Calculated properties

K₂Ti₂Bi₂O (I4/mmm, No. 139)
functional: DFT (r2SCAN)
volume: 25 Å^3/atom

BiBr (C2/m)
functional: DFT (PBE)
ΔEf: -0.5 eV atom⁻¹

LaBiNi₂O₆ (Pmc2₁, No. 26)
functional: r2SCAN+U
total magnetic moment per atom: 0.2 μ_B/atom

YCoSn (Pnma)
functional: DFT (PBEsol)
remark: the magnetic order is undecided
largest local moment: 0.42 μB
μ_0M_s: 0.00 T
abs(P(EF)): 0.0 %
energy of the lowest non-ferromagnetic order relative to the ferromagnetic state: -3 meV per magnetic atom

Be₂As₂O₇ (P3̄1m, No. 162)
functional: hybrid DFT (HSE06)
computed minimum vertical gap between the valence and conduction bands: 3.58 eV

calcite-type MgCO₃
functional: DFT (r2SCAN)
ρ_calc: 3.02 g/cc
decomposition energy (negative if stable): -150 meV/atom
cohesive energy per atom: 5.78 eV atom⁻¹
experiment: density = 3 g/cm³ (magnesite, specific gravity), cohesive energy = 2707.7 kJ/mol (enthalpy of atomisation at 298 K)

Li₄Cr₃O₈ (F222, No. 22)
functional: DFT (r2SCAN)
ΔEf: -2.2 eV atom⁻¹

Li4Ni2CoAlO8 (P-1)
functional: DFT (r2SCAN)
ρ_calc: 4.56 g/cc
cohesive energy per atom: 4.80 eV atom⁻¹

B6P (R-3m)
functional: AFQMC on cohesion (against r2SCAN+rVV10)
auxiliary-field quantum Monte Carlo correction to the cohesive energy: -0.27 eV atom⁻¹

Th2C2Br (C2/m)
functional: DFT (PBE)
total magnetic moment per atom: 0.0 μ_B/atom

ordered Ba₀.₇₅Sr₀.₂₅I₂ (I4/mmm, No. 139)
functional: DFT (r2SCAN)
ΔEf: -2.0 eV atom⁻¹

LaRu₂Al₂ (I4/mmm, No. 139)
functional: DFT (r2SCAN)
ρ_calc: 6.86 g/cc
cohesive energy per atom: 5.24 eV atom⁻¹
N(EF): 0.565 per eV per atom

Cs₄K₃PdP₂ (Cmcm, No. 63)
functional: DFT (r2SCAN)
ρ_calc: 2.03 g/cc
decomposition energy (negative if stable): 58 meV/atom
cohesive energy per atom: 1.89 eV atom⁻¹
N(EF): 0.62 per eV per atom

Mn₄FeB₂P (I4/mcm, No. 140)
functional: DFT (r2SCAN)
total magnetic moment per atom: 1.4 μ_B/atom

NaMgF3 (Pnma)
functional: r2SCAN+rVV10
total magnetic moment per atom: 0.0 μ_B/atom

LuYN₂ (R3̄m, No. 166)
functional: HSEsol
ΔEf: -2.0 eV atom⁻¹